DFT results

compound	symmetry	case	theory	calculated E_gap [eV]
CaMg₂Cu₂	I4/mmm, no. 139	-	PBEsol	0.00
AgIn2NiBi2	F222	-	LDA	0.00
LuZr₂N₃	I4/mmm, no. 139	-	PBEsol	0.00
ordered Hf₀.₅Zr₀.₅S₂	C2/m, no. 12	-	HSE12s	1.62
AgGaCl3Br	P1	+1% uniaxial strain along [100]	HSE06	4.66
InAl₂N₃	I4̄m2, no. 119	-	HSE06	2.94
Mn2ReFeB4	Pm	-	HSE06	0.00
SrInS2Cl	C2/m	on the lattice of SrBiS2Cl	HSE06	2.23
Pb₂Sb₂STe₄	R3m, no. 160	-	PBE0	0.85
Mg2Cd2ZnSe5	Imm2	on the lattice of Mg2Cd2ZnS5	M06-SX	3.01
SnSe2O6	P21/c	-2.4% biaxial strain in the (100) plane	r²SCANh	4.88
LT-TiPtGe	-	-	PBEsol+DMFT	0.86